Simulation summary

We ran OFR2 on cubic ordered NbMnRuAl0.25Ga0.75 in No. 215 (remark: doubtful: it includes the strain energy of another functional's geometry) and found that its energy relative to the composition-weighted average of NbMnRuGa and NbMnRuAl in their F-43m forms is -1.386 meV atom⁻¹.

When cubic ordered NbMnRuAl0.75Ga0.25 in No. 215 is calculated with DFT-r2SCAN (remark: doubtful: it includes the strain energy of another functional's geometry), the energy relative to the composition-weighted average of NbMnRuGa and NbMnRuAl in their F-43m forms is -1.877 meV atom⁻¹.